| compound | symmetry | system | functional | remark | result |
|---|---|---|---|---|---|
| Mg2Ga2Se5 | P-3m1 | - | r2SCAN+rVV10 | - | formation energy from the elements -1.0 eV/atom |
| Ba7 O72 Sr1 Te8 W16 | Cm | - | r2SCAN | - | mass density 6.63 g/cm3; energy above the convex hull of competing phases 2 meV per atom; cohesive energy per atom 5.81 eV/atom |
| As2 P1 Sr1 | C2/m | - | r2SCAN | - | rigidity modulus 22 GPa; E 58 GPa |
| Ba3CaNb2O9 | P-3m1 | - | r2SCAN | - | bulk modulus K 130 GPa |
| Cr4 Mo5 | I4/mmm | - | LDA | - | formation energy from the elements 0.1 eV/atom |
| Mo1 O24 Sn11 | Pmmm | - | r2SCAN | - | maximum local moment m_max 1.08 μB; magnetic polarization J 0.00 T; FM stabilisation energy against the most favourable competing order -5 meV per magnetic atom |
| Ho5 In1 Te4 | I4/m | - | HSE06 | 4f levels left out | computed band gap Eg 0.0 eV |
| Al2 B2 Co1 Mn2 | Cmmm | - | r2SCAN | - | net magnetic moment μ 0.0 Bohr magnetons per atom |
| Li1 Nb1 Ni1 O4 | P4322 | - | HSE06 | - | computed band gap Eg 4.7 eV |
| (10-11) Al2 Ge2 Mg1 surface | P-3m1 | - | r2SCAN | - | work function 3.8 eV |
| K2 O3 Th1 | C2/c | - | HSE06 | - | computed Eg (direct) 5.39 eV |
| Ba1 Ni1 O6 Sr1 W1 | F-43m | - | r2SCAN+U | - | mass density 7.32 g/cm3; energy above the convex hull of competing phases 11 meV per atom |
| InAlSb2 | P-4m2 | - | r2SCAN | - | mass density 4.98 g/cm3; energy above the convex hull of competing phases 9 meV per atom; cohesive energy per atom 3.01 eV/atom |
| (010) As1 O4 Ta1 surface | Pnna | - | r2SCAN | may be polar | surface energy 1.2 J m-2 |
| LaTaON2 (lanthanum tantalum oxynitride) | P1 | Vac_N[0] center, in the nitrogen-rich limit | r2SCAN | - | energy of formation 3.3 eV |
| Al2 Co3 Fe1 | P4/mmm | - | RPBE | on (110) | EDL capacitance calculated with the RPBE functional 18.7 μF/cm²; potential of zero charge (RPBE) -0.10 V |